DFT results

With r²SCAN, we obtain for monoclinic MgCd2WO6 [P21/c, no. 14] an effective mass of holes at 4° to the a-axis of 3.1 m_e, a mh* along b of 3.5 m_e and an effective mass of holes at 4° to the ab-plane normal of 4.8 m_e.
With r²SCAN+rVV10, we obtain for C10H16N6O6 [P21/c] a hole effective mass along [101] of 43 m_e.